Calculated properties

Au2Bi3 in P63/mmc was studied in MACE-MPA-0 (machine-learned potential), where its ΔHf equals -0.06 eV/atom. Within r²SCAN+rVV10, the Ni2AuIn2 (101) surface in No. 127 (d_slab = 12.0 Å) is found to have a DOS near EF (about ±0.2 eV) of 0.568 states/eV per atom. Within DD-RSH-CAM, a Ge-on-As substitution (GeAs) in thortveitite-type calcium pyroarsenate in No. 12 (substituted fraction x = 1/6) (remark: doubtful) is found to have a calculated largest spacing between adjacent energy levels near the Fermi level of 5.838 eV. the PtAu3 (100) surface in No. 139 (d_slab = 10.3 Å) was studied in r²SCAN+SOC (remark: doubtful: it includes the strain energy of another functional's geometry), where its surface formation energy equals 1.36 J/m2.